Calculated properties

Q: What does r²SCAN+rVV10 give for the (20-1) PtV2Se6 surface (C2/m)?
A: The WF is 5.2 eV.

Q: What does r2SCAN meta-GGA give for the (103) surface of BaLaAg2O4 (P4/mmm)?
A: The WF is 2.5 eV.

Q: What does r2SCAN meta-GGA give for the (133) ZnSc8Hf6N15 surface (C2/m)?
A: The WF is 2.1 eV.

Q: What does r2SCAN meta-GGA give for the (111) NdNiGe2 surface (Cmcm) (non-spin-polarized)?
A: The WF is 4.0 eV.

Task: estimate the GGA-PBEsol result for the (0001) SrCu2Al surface (P63/mmc).
Answer: WF 2.3 eV

Q: What does r2SCAN meta-GGA give for the (0001) LiAl2B4N surface (R-3m)?
A: The WF is 1.3 eV.

Task: estimate the r2SCAN meta-GGA result for the (201) B20 PdGa surface.
Answer: WF 4.6 eV

Q: What does r2SCAN meta-GGA give for the (113) Mg5HgSi surface (P4/mmm)?
A: The WF is 3.7 eV.

Task: estimate the r²SCAN+rVV10 result for the (11-20) surface of AgBi5Te2 (R3m).
Answer: WF 4.3 eV

Task: estimate the r2SCAN meta-GGA result for the (0001) HfAlB4 surface (P6/mmm).
Answer: WF 4.3 eV

Q: What does r2SCAN meta-GGA give for the (331) Fe3Rh surface (Fm-3m)?
A: The WF is 4.4 eV.

Q: What does r2SCAN meta-GGA give for the (211) VW3 surface (Fm-3m)?
A: The WF is 4.2 eV.

Q: What does r2SCAN meta-GGA give for the (20-25) Y2MnCo3 surface (R-3m)?
A: The WF is 3.1 eV.

Task: estimate the r2SCAN meta-GGA result for the (100) MgPt2O4 surface (P42/mmc).
Answer: WF 6.3 eV

Q: What does r²SCAN+D3 give for the (0001) Ge3Se4 surface (R-3m)?
A: The WF is 5.2 eV.

Task: estimate the GGA-PBEsol result for the (211) Ti3Cu surface (Pm-3n).
Answer: WF 3.8 eV